formula; case; functional; remark; result
silanol-terminated SiO2(101) in the α-cristobalite structure, α_OH = 4.9 OH/nm² (single silanols only); "reaction O-Ni(acac)* + NH3 → O-Ni(NH2)* + Hacac (co-reactant's ligand exchange; following O-H* + Ni(acac)2 → O-Ni(acac)* + Hacac; the grafted Ni is bonded to one O and one OH of the surface), surface supercell of 1.63 nm²"; RPBE//r²SCAN+rVV10; not checked against measurements; "E_ads before reaction (negative = bound) -0.83 eV; reaction energy ΔE, separated reactants → separated products, at the most favorable site found 0.71 eV"
Si(100)-(2×1), with one H on each dimer atom; reaction Si-H* + Cu(acac)2 → Si-Cu(acac)* + Hacac (ligand exchange on a hydrogen-ended surface), 1.18 nm² cell; HSE06-D3(BJ)//r²SCAN+rVV10 with a ωB97M-V cluster correction; not checked against measurements; "E_ads before reaction (negative = bound) -0.81 eV; E_rxn (separated products vs. separated reactants) 0.53 eV; pre-desorption reaction energy, from separated reactants to adsorbed products -0.30 eV; ΔE_des of the gaseous product 0.83 eV"
fluorinated rutile TiO2(110) surface with 5.2 terminal and 5.2 bridging F atoms per nm²; etch step *TiF + HF(g) → *TiF-F + H (on 1 O) (HF splitting its H-F bond), cell area 1.15 nm²; r²SCAN+rVV10; "not checked against measurements; sensitive to the slab's thickness; the surface is metastable, as it has a lower form"; "E_ads before reaction (negative = bound) -0.30 eV; ΔE from the separated reactants to the product 0.62 eV"
Br/Ge(100)-(2×1) with Br-Ge-Ge-Br dimers; etch step (*Ge)2(*GeBr)GeBr + NH3(g) → (*Ge)2(*GeBr)Ge(NH2) + HBr(g) (NH3 replacing Br), in-plane cell area of 1.28 nm²; rev-vdW-DF2//r²SCAN+rVV10; not checked against measurements; "adsorption energy E_ads before reaction (negative = exothermic) -0.25 eV; energy of reaction for infinitely separated reactants and products 0.77 eV; energy change on forming the adsorbed products from the separated reactants 0.57 eV; E_des of the gaseous product 0.21 eV"
hydroxylated α-Al2O3(0001) surface with 15.3 nm⁻² of bridging OH; reaction O-H* + SiH2(NMe2)2 → O-SiH2(NMe2)* + HNMe2 (first ligand exchange), simulation cell of area 1.37 nm²; r²SCAN+rVV10; not checked against measurements; "adsorption energy E_ads of the reactant (negative = exothermic) -0.68 eV; energy of reaction ΔE_r (reactants and products both separated) -0.62 eV; ΔE_rxn (separated reactants → separated products, best site found) -0.97 eV; pre-desorption reaction energy E_rxn (vs. separated reactants) -1.30 eV; energy required to desorb the gaseous product 0.67 eV"
H-terminated Ge(001)-(2×1); "reaction SnCl4(g) + H* → SnCl3* + HCl(g) (exchange with a surface group; the two bonds swap partners) at a surface Sn atom next to Ge, surface supercell of 2.56 nm²"; RPBE//r²SCAN+rVV10; not checked against measurements; "E_ads before reaction (negative = bound) 0.46 eV; E_rxn (separated products vs. separated reactants) -0.24 eV; pre-desorption reaction energy, from separated reactants to adsorbed products -0.07 eV; ΔE_des of the gaseous product -0.17 eV"
clean InP(110) surface; etch step COF2(g) → COF (on 1 P) + F (on 1 In) (COF2 breaking its C-F bond), cell area 1.47 nm²; HSE06-D3(BJ)//r²SCAN+rVV10; "not checked against measurements; the adsorbed state is a chemically bound adduct; the path starts from an adduct"; E_ads before reaction (negative = bound) -0.51 eV
adsorbate-free Ti(0001); reaction WCl5 → WCl4* + Cl* (dissociative adsorption), surface supercell of 1.19 nm²; r²SCAN+rVV10; "not checked against measurements; may bind too weakly, as it quenches the slab's magnetism in r2SCAN+rVV10; r2SCAN+rVV10's magnetism here may be an artefact"; E_ads before reaction (negative = bound) -8.02 eV
pristine monoclinic ZrO2(-111); ligand transfer O* + PCl3 → O-PCl2* + Cl*, which hands Cl to a top Zr atom (originally bonded to 6 O), cell area 1.33 nm²; r²SCAN+rVV10; not checked against measurements; E_ads before reaction (negative = bound) -1.05 eV
β-Si3N4(0001) slab with 6.0 NH2 and 6.0 NH surface sites per nm²; "reaction Al-N-H* + SiH2I2 → Al-N-SiH2I* + HI (next cycle's ligand exchange; following N-H* + AlMe3 → N-AlMe2* + CH4 and then N-AlMe2* + NH3 → N-AlMe(NH2)* + CH4 and then N-AlMe(NH2)* + NH3 → N-Al(NH2)2* + CH4; the grafted Al is bonded to one N and two NH2 of the surface), simulation cell of area 1.50 nm²"; rev-vdW-DF2//r²SCAN+rVV10; not checked against measurements; "adsorption energy E_ads of the reactant (negative = exothermic) -1.58 eV; energy of reaction ΔE_r (reactants and products both separated) -0.22 eV; ΔE_rxn (separated reactants → separated products, best site found) -0.32 eV; pre-desorption reaction energy E_rxn (vs. separated reactants) -1.39 eV; energy required to desorb the gaseous product 1.17 eV"
bare (-111) surface of monoclinic HfO2; reaction WCl5 → WCl4* + Cl* (dissociative adsorption), surface supercell of 1.31 nm²; ωB97M-V//r²SCAN+rVV10; not checked against measurements; "E_ads before reaction (negative = bound) -3.99 eV; ΔE_rxn from the separated reactants to the product -4.17 eV; product energy referenced to the separated reactants, at the energetically preferred site found -4.39 eV"
mono-F-terminated diamond(100)-(2×1) with one F per dimer atom; etch step (*C)2(*CF)CF + HF(g) → (*C)2CF2 + *CHF (HF breaking the C-C dimer bond), in-plane cell area of 1.01 nm²; RPBE//r²SCAN+rVV10; not checked against measurements; "adsorption energy E_ads before reaction (negative = exothermic) 0.04 eV; reaction energy ΔE_r (product relative to isolated reactants) 6.58 eV"
a-AlOF; ligand transfer F* + AlH(CH3)2 → H* + AlF(CH3)2, which hands H to a top Al atom (originally bonded to 4 F and 2 O), cell area 1.39 nm²; r²SCAN+rVV10; "not checked against measurements; one site of one small amorphous model; the starting site has a lower form"; "E_ads before reaction (negative = bound) -2.01 eV; energy of the adsorbed product state with respect to the separated reactants -1.66 eV; reaction energy from the separated reactants to the separated products, in the surface's lowest form found 0.06 eV"
GaN(0001), with OH on three in four of the top Ga atoms and H2O on the rest; reaction O-H* + TiCl4 → O-TiCl3* + HCl (first ligand exchange), surface supercell of 1.05 nm²; r²SCAN+rVV10; "not checked against measurements; other bonds change too; the polar slab has an unscreened field"; "E_ads before reaction (negative = bound) -1.51 eV; E_rxn (separated products vs. separated reactants) -1.03 eV; pre-desorption reaction energy, from separated reactants to adsorbed products -1.62 eV; ΔE_des of the gaseous product 0.59 eV"
TiN(100) clean surface; reaction GaEt3 → GaEt2* + Et* (dissociative adsorption), surface supercell of 1.16 nm²; rev-vdW-DF2//r²SCAN+rVV10; not checked against measurements; "E_ads before reaction (negative = bound) -1.33 eV; ΔE_rxn from the separated reactants to the product -0.58 eV"
GaAs(110) clean surface; reaction AlMe3 → AlMe2* + Me* (dissociative adsorption), surface supercell of 1.35 nm²; HSE06-D3(BJ)//r²SCAN+rVV10; not checked against measurements; "E_ads before reaction (negative = bound) -1.42 eV; ΔE_rxn from the separated reactants to the product -1.56 eV; product energy referenced to the separated reactants, at the energetically preferred site found -1.65 eV"
single-layer MoS2; etch step O3(g) → O (on 1 S) + O2 (near the surface, with no covalent bond to it) (O3 breaking its O-O bond), cell area 1.40 nm²; HSE06-D3(BJ)//r²SCAN+rVV10; "not checked against measurements; its electronic state is in doubt"; "E_ads before reaction (negative = bound) -0.17 eV; ΔE from the separated reactants to the product -2.50 eV"
clean 2×2-reconstructed AlN(0001) with aluminum adatoms; "reaction AsH3(g) → AsH2* + H* (dissociative adsorption; AsH2 goes to the Al rest atom and H to the Al adatom) at an adatom and the nearest rest atom (bare Al and bare Al), simulation cell of area 1.00 nm²"; HSE06-D3(BJ)//r²SCAN+rVV10; not checked against measurements; "adsorption energy E_ads of the reactant (negative = exothermic) -1.46 eV; ΔE from isolated reactants to the product in its lowest-energy configuration found -2.12 eV"
rutile SnO2(110), hydroxylated with 4.7 terminal OH/nm² and 4.7 bridging OH/nm²; reaction O-H* + ZnMe2 → O-ZnMe* + CH4 (first ligand exchange), surface supercell of 1.29 nm²; HSE06-D3(BJ)//r²SCAN+rVV10; "not checked against measurements; sensitive to the slab's thickness"; "E_ads before reaction (negative = bound) -0.52 eV; E_rxn (separated products vs. separated reactants) -1.66 eV; pre-desorption reaction energy, from separated reactants to adsorbed products -1.81 eV; ΔE_des of the gaseous product 0.16 eV"
Si0.5Ge0.5(100)-(2×1), with one Cl on each dimer atom; "etch step (*Si)SiCl3 + Cl(g) → *Si• + SiCl4(g) (Cl• breaking the last Si-Si back bond; once the site has reacted with 2 Cl2), one Si at the site starts with bonds of 2.05, 2.06 and 2.06 Å to Cl and 2.46 Å to another Si, simulation cell of 1.22 nm²"; HSE06-D3(BJ)//r²SCAN+rVV10; "not checked against measurements; includes the strain of a crowded layer; one random arrangement of the alloy; without the halogen atom's spin-orbit coupling"; "E_ads before reaction (negative = bound) -0.30 eV; reaction energy at infinite separation of both reactants and products -3.71 eV; energy of the adsorbed product state with respect to the separated reactants -4.12 eV"